First-principles data

r²SCAN gives a neutral Fe interstitial in barium monoferrite (BaFe2S4) (I4/m) (28-atom cell) a net spin moment of the cell of 2 μB and a largest spin moment on one atom of 3.227 μB.

GGA-PBEsol gives the neutral point defect V_Sc (site 2 of 3) in GaSc₅N₆ (P6̄m2) (36-atom supercell) (remark: doubtful) a net spin moment of the cell of 0.981 μB.

GGA-PBEsol gives the point defect Si_Al in LaYAl₂O₆ (R32) (substituted fraction x = 1/8) (remark: doubtful) a net spin moment of the cell of 0.387 μB and a largest spin moment on one atom of 0.040 μB.

GGA-PBEsol predicts that the point defect In_Si (site 2 of 3) in ordered Ge₁.₅Si₁.₅N₄ (Pm) (substituted fraction x = 1/6) (remark: doubtful: the moment doesn't fit the electron count, so bands are partly filled on this k-mesh) has a net spin moment of the cell of 0.668 μB and a largest spin moment on one atom of 0.139 μB.

revTPSS gives I substituting for Se (site 1 of 3) in PbPSe3 (P21/c) (1 in 24) a net spin moment of the cell of 1 μB and a largest spin moment on one atom of 0.200 μB.

GGA-PBEsol predicts that N substituting for O (3-fold site) in HfO2 (Pca21) (12.5% N) has a net spin moment of the cell of 1 μB.

GGA-PBE gives the neutral point defect V_Be in KBBF (KBe₂BO₃F₂) (36-atom supercell) a net spin moment of the cell of 2 μB and a largest spin moment on one atom of 0.310 μB.

GGA-PBE gives the neutral point defect V_N (next to 3 Ga and 1 Sc) in Ga₃ScAl₂N₆ (P31m) (36-atom supercell) (remark: doubtful) a net spin moment of the cell of 1 μB.

GGA-PBE gives the neutral point defect Alᵢ in In₂GaAl₃N₆ (Cm) (36-atom supercell) (remark: doubtful) a net spin moment of the cell of 0.000 μB and a largest spin moment on one atom of 0.000 μB.

rSCAN predicts that the neutral point defect V_Nb in K₂TaNbO₆ (Fm3̄m) (40-atom supercell) has a net spin moment of the cell of 5 μB and a largest spin moment on one atom of 0.530 μB.

PBE+D3 gives the neutral point defect V_As (site 2 of 5) in ordered Ga₀.₂Al₀.₈As (Cm) (30-atom supercell) (remark: doubtful: the moment doesn't fit the electron count, so bands are partly filled on this k-mesh) a net spin moment of the cell of 0.777 μB and a largest spin moment on one atom of 0.199 μB.

r²SCAN predicts that Ca substituting for Sc in wolframite-type ScTaO4 (P2/c) (1 in 4) has a net spin moment of the cell of 1 μB and a largest spin moment on one atom of 0.176 μB.

r²SCAN predicts that P substituting for O in Zn2HfO4 (I41/amd) (1 in 16) (remark: doubtful) has a net spin moment of the cell of 0.334 μB and a largest spin moment on one atom of 0.103 μB.

GGA-PBE predicts that the neutral point defect V_Ag in Li₂AgAlN₂ (Pmn2₁) (24-atom supercell) (remark: doubtful) has a net spin moment of the cell of 0.499 μB and a largest spin moment on one atom of 0.106 μB.

PBE+D3(BJ) predicts that S substituting for I in LuOI (P4/nmm) (1 in 8) (remark: doubtful) has a net spin moment of the cell of 0.966 μB and a largest spin moment on one atom of 0.402 μB.

HSEsol predicts that the point defect Sb_Si (4-fold site) in Si₃Se₂O₄ (C2) (substituted fraction x = 1/9) (remark: doubtful) has a net spin moment of the cell of 0.000 μB and a largest spin moment on one atom of 0.000 μB.

WC gives the point defect Ge_N (next to 3 Zr) in Zr₃Si₃N₈ (R3) (substituted fraction x = 1/16) a net spin moment of the cell of 0.965 μB and a largest spin moment on one atom of 0.099 μB.

HSE predicts that a neutral S-on-W antisite in WVS3Se (P3m1) (24-atom cell) has a net spin moment of the cell of 2.875 μB and a largest spin moment on one atom of 1.013 μB.

GGA-PBE predicts that the neutral point defect V_W (site 2 of 2) in MgZnW₂O₈ (P2) (24-atom supercell) (remark: doubtful) has a net spin moment of the cell of 6 μB and a largest spin moment on one atom of 1.093 μB.

HSE gives the point defect Hf_Ta in Ta₂O₅ (Pmmn) (dopant: Hf, 25%) (remark: doubtful) a net spin moment of the cell of 1 μB.

LAK gives the neutral point defect V_In (next to 1 As and 3 Sb) in In₂Ga₂As₃Sb (P3m1) (32-atom supercell) (remark: doubtful: the moment doesn't fit the electron count, so bands are partly filled on this k-mesh) a net spin moment of the cell of 0.667 μB and a largest spin moment on one atom of 0.074 μB.

GGA-PBE gives the neutral point defect Pᵢ in GaAl₅P₆ (C222) (24-atom supercell) (remark: doubtful) a net spin moment of the cell of 0.404 μB and a largest spin moment on one atom of 0.058 μB.

r²SCAN predicts that the neutral point defect Hᵢ in Y₂O₃ (R3̄c) (30-atom supercell) has a net spin moment of the cell of 1 μB and a largest spin moment on one atom of 0.409 μB.

GGA-PBEsol predicts that the point defect As_Se in Sn₂SeO₃ (R3̄m) (substituted fraction x = 1/4) has a net spin moment of the cell of 0.997 μB and a largest spin moment on one atom of 0.278 μB.

LDA gives the neutral point defect V_Ge (4-fold site) in Ge₄N₄OS (Cm) (30-atom supercell) a net spin moment of the cell of 4 μB.

GGA-PBEsol predicts that the neutral point defect V_Zn (site 1 of 3) in Zn₃CdSn₂O₈ (Pm) (28-atom supercell) has a net spin moment of the cell of 0.000 μB and a largest spin moment on one atom of 0.090 μB.

PW91 gives the point defect C_N (site 4 of 4) in GeSi₂N₄ (Cc) (substituted fraction x = 1/16) a net spin moment of the cell of 1 μB and a largest spin moment on one atom of 0.504 μB.

PBEsol+U gives Mn substituting for Cd in CdS (I-4m2) (under +2% of biaxial strain in the (001) plane, 12.5% Mn) a net spin moment of the cell of 5 μB and a largest spin moment on one atom of 4.538 μB.

GGA-PBE gives the neutral point defect Liᵢ in epsilon-FeSi (32-atom supercell) a net spin moment of the cell of 0.999 μB and a largest spin moment on one atom of 0.175 μB.

WC gives the point defect Fe_Pd (next to 3 Au, 2 In, 3 Pd and 3 Sn) in Pd₂AuInSn (P3m1) (substituted fraction x = 1/12) (remark: doubtful) a net spin moment of the cell of 2.268 μB.

GGA-PBE gives the neutral point defect Sbᵢ in BaSb₂O₆ (P3̄1m) (27-atom supercell) a net spin moment of the cell of 1 μB and a largest spin moment on one atom of 0.255 μB.

GGA-PBE gives the point defect Ge_Sb in Na₉Sb₂P (C2/m) (substituted fraction x = 1/4) (remark: doubtful: the moment doesn't fit the electron count, so bands are partly filled on this k-mesh) a net spin moment of the cell of 0.782 μB and a largest spin moment on one atom of 0.520 μB.